The Sn(Mg) defect in Mg2Pt9Ag (space group P4/mmm, tetragonal) (1 in 8) was studied in r2SCAN meta-GGA, where its energy of substitution equals 1.09 eV.